First-principles data

formula & symmetry & theory & result & observed \\
\hline
Pb2HgO2Cl2 & C2/m & r²SCAN+rVV10 & theoretical density 7.92 g/cc; energy relative to the most stable decomposition products -50 meV/atom; cohesive energy of the solid 3.39 eV/atom & - \\
intermetallic ErNbRu2 & Fm-3m & DFT-PBEsol & theoretical density 11.56 g/cc; density of states at the Fermi energy 0.18 per eV per atom & - \\
calcium rhodium silicide (CaRh2Si2) & I4/mmm & r²SCAN+rVV10 & theoretical density 6.10 g/cc; energy relative to the most stable decomposition products -122 meV/atom; cohesive energy of the solid 5.74 eV/atom; density of states at the Fermi energy 0.28 per eV per atom & - \\
scandium silicide (ScSi) & I4_1/amd & DFT-r2SCAN & theoretical density 3.36 g/cc; energy relative to the most stable decomposition products 31 meV/atom; cohesive energy of the solid 5.19 eV/atom; density of states at the Fermi energy 0.64 per eV per atom & ScSi (Cmcm): density = 3.363 g/cm³ (X-ray) \\
TiHf2Se2S4 & R-3m & DFT-r2SCAN & theoretical density 5.37 g/cc; energy relative to the most stable decomposition products 5 meV/atom; cohesive energy of the solid 5.44 eV/atom; density of states at the Fermi energy 0.03 per eV per atom & - \\
NbTiSi3Sb & Pmmn & DFT-r2SCAN & theoretical density 5.93 g/cc; energy relative to the most stable decomposition products 36 meV/atom; cohesive energy of the solid 5.11 eV/atom; density of states at the Fermi energy 0.23 per eV per atom & - \\
intermetallic BaPd5 & P6/mmm & DFT-PBEsol & theoretical density 9.91 g/cc; density of states at the Fermi energy 0.93 per eV per atom & density = 9.66 g/cm³ (CaCu5 type, X-ray density, X-ray powder diffraction) \\
Mn4Rh7Ge6 & Im-3m & DFT-r2SCAN & theoretical density 8.96 g/cc; energy relative to the most stable decomposition products 71 meV/atom; cohesive energy of the solid 4.85 eV/atom; density of states at the Fermi energy 0.36 per eV per atom & - \\
actinium rhodium germanide (AcRhGe) & P4/nmm & DFT-r2SCAN & theoretical density 8.78 g/cc; energy relative to the most stable decomposition products 112 meV/atom; cohesive energy of the solid 5.11 eV/atom; density of states at the Fermi energy 0.29 per eV per atom & - \\
Pb2BiO6P & Pnma & DFT-r2SCAN & theoretical density 7.64 g/cc; energy relative to the most stable decomposition products 27 meV/atom; cohesive energy of the solid 4.61 eV/atom & - \\
strontium hafnium oxide (Sr2HfO4) & Pbca & DFT-r2SCAN & theoretical density 6.51 g/cc; energy relative to the most stable decomposition products 13 meV/atom; cohesive energy of the solid 6.49 eV/atom & - \\
calcium copper silicide (Ca2CuSi) & Amm2 & DFT-r2SCAN & theoretical density 2.96 g/cc; energy relative to the most stable decomposition products 61 meV/atom; cohesive energy of the solid 3.54 eV/atom; density of states at the Fermi energy 0.47 per eV per atom & - \\